Simulation summary

Calculations on V₄W(112̄0) in R3̄m, no. 166 (thickness t = 8.5 Å) with mTASK yield an average DOS within approximately ±0.2 eV of the Fermi level of 1.143 states/eV per atom.
With PBEsol, we obtain for Ti₃Au₅(110) in P4/mmm, no. 123 (thickness t = 9.6 Å) a workfunction of 4.72 eV.
With PBEsol, we obtain for substitutional W on the Sc site (W_Sc) in NiAs-type scandium monotelluride in P6₃/mmc, no. 194 (5.56% W doping) an average DOS within approximately ±0.4 eV of the Fermi level of 0.769 states/eV per atom.
Calculations on a neutral Rh vacancy (site 2 of 3) in La2Rh4AgAs3 in P-4m2 (30-atom cell) with r²SCAN yield a mean outward NN displacement Δr around the defect of -0.086 Å and a maximum host-atom displacement of 0.206 Å.
With LDA, we obtain for CuAlSSe(010) in Cc, no. 9 (thickness t = 11.5 Å) (remark: doubtful: it includes the strain energy of another functional's geometry) a surface energy γ of 0.64 J m-2.
With vdW-DF-cx, we obtain for KNa₂VO₄(100) in I4̄2m, no. 121 (thickness t = 8.6 Å) (remark: doubtful: it includes the strain energy of another functional's geometry) a surface energy γ of 0.68 J m-2.
With rev-vdW-DF2, we obtain for a neutral Se vacancy (V_Se) (site 4 of 5) in SnPt₄Se₁₀ in P3̄m1, no. 164 (45-atom cell, chemical potentials of the pure elements) (remark: doubtful: it includes the strain energy of another functional's geometry) a formation enthalpy of 1.97 eV.
With r2SCAN+SOC, we obtain for substitutional Se on the S site (Se_S) (site 1 of 4) in ZrWMo₂S₈ in P6̄m2, no. 187 (1 of 24 replaced) (remark: doubtful: the cells may differ in a second way, such as a distortion that only some of them made, so their differences needn't come from the stated change) an average DOS within approximately ±0.4 eV of the Fermi level of 0.124 states/eV per atom.
Calculations on LiAuH₂(112̄0) in R3̄m, no. 166 (thickness t = 11.0 Å) with mTASK yield a theoretical band gap of 2.16 eV.
With HSE06, we obtain for a neutral Hf-on-Pt antisite (site 3 of 4) in Hf2Pt9Bi in P4/mmm (24-atom cell, from the pure elements) (remark: doubtful: it includes the strain energy of another functional's geometry) a formation enthalpy of 1.20 eV.
With r²SCAN, we obtain for a neutral Ta vacancy (next to 6 Se) in TaWSe2Te2 in P3m1 (36-atom cell) (remark: doubtful: the cells may differ in a second way, such as a distortion that only some of them made, so their differences needn't come from the stated change) an average DOS within approximately ±0.4 eV of the Fermi level of 0.377 states/eV per atom.
With r²SCAN, we obtain for HfZr₂TiN₂(010) in Amm2, no. 38 (thickness t = 7.6 Å) (remark: doubtful: it includes the strain energy of another functional's geometry) a surface energy γ of 2.37 J m-2.
Calculations on CaCuBi in P6̄2m, no. 189 with r²SCAN yield a ΔE_f of -0.50 eV per atom.
Calculations on substitutional Ga on the In site (Ga_In) in SrLa₂InN in P2/m, no. 10 (1 of 6 replaced) with HISS yield an average DOS within approximately ±0.4 eV of the Fermi level of 0.331 states/eV per atom.
With HSE06+D3(BJ), we obtain for Ga₄Al₂In₂Te₃SeS₄ in Cm, no. 8 (remark: doubtful: it includes the strain energy of another functional's geometry) a mixing energy relative to Ga₂AlInSe₂S₂ and Ga₂AlInTe₂S₂ in the P3m1 structure of 3.260 meV atom⁻¹.
With HSE06, we obtain for substitutional Lu on the W site (Lu_W) (6-fold site) in triclinic La₂W₂O₉ (1 of 4 replaced) (remark: doubtful) a ΔE_sub of 4.40 eV.